Calculated properties

At the r2SCAN+rVV10 level, VSF (space group P-1) (remark: the magnetic order is undecided) shows a maximum local magnetic moment of 1.68 μ_B, a magnetization of 0.52 T and an energy gain of the FM state over the most stable alternative spin configuration of 2.7 meV per magnetic atom.
At the r²SCAN level, CaCl2F8 (space group I422) shows a bulk modulus K of 37 GPa.
According to r²SCAN, Mg1 O3 Zn2 (space group Cc, #9) has a formation enthalpy of -2.0 eV atom⁻¹.
At the r²SCAN level, Al1 Ga2 Mn1 (space group C2/m, #12) (no spin) shows a formation enthalpy of 0.0 eV atom⁻¹.
According to r2SCAN+U, Ba1 F7 La1 Mn1 (space group P21/c, #14) has a formation enthalpy of -3.9 eV atom⁻¹.
At the r²SCAN level, As1 Nb2 P1 (space group Pmn21, #31) shows a formation enthalpy of -0.8 eV atom⁻¹.
At the r²SCAN level, ZnI2 (space group I-42d) shows a density of 4.56 g/cm3 and a cohesive energy of the solid of 2.03 eV atom⁻¹. In the lab, ZnI2 (I41/acd) shows a density of 4.736 g/cm³ (298 K) and a cohesive energy of 1.91 eV per atom (heats of formation).
At the r2SCAN+U level, F4 Fe1 Li2 (space group I4/mmm, #139) (remark: the magnetic order is undecided) shows a maximum local magnetic moment of 3.40 μ_B and a magnetization of 0.00 T.